{"formula": "spinel MgSc2Se4", "sg": "Fd-3m", "xc": "r2SCAN meta-GGA", "ΔEf [eV atom⁻¹]": -1.83}
{"formula": "LaMnFeS4", "sg": "Imma", "xc": "r2SCAN meta-GGA", "average volume per atom [A^3/atom]": 22.5}
{"formula": "Sr2NiGa5Si", "sg": "Cmcm", "xc": "r2SCAN meta-GGA", "ΔEf [eV atom⁻¹]": -0.47}
{"formula": "LiV2OF7", "sg": "C2/m", "xc": "r2SCAN+U+rVV10", "bulk modulus K [GPa]": 76}
{"formula": "Mg3Fe9O15N", "sg": "R3m", "xc": "r2SCAN meta-GGA", "calculated band gap [eV]": 0.32}
{"formula": "NiTe3O8", "sg": "Ia-3", "xc": "HSE06+D3", "calculated band gap [eV]": 2.00}
{"formula": "TiW2O7", "sg": "Cmmm", "xc": "r2SCAN+U+rVV10", "remark": "the magnetic order is undecided", "max. atomic moment [μB]": 0.65, "magnetisation μ0M [T]": 0.00, "magnitude of the spin polarisation P at the Fermi energy [%]": 0.00, "energy of the lowest non-ferromagnetic order relative to the ferromagnetic state [meV per magnetic atom]": -1}
{"formula": "BaCa2MnPHF4", "sg": "R3m", "xc": "HSE06 hybrid DFT", "calculated smallest direct band-gap energy Eg,dir [eV]": 2.71}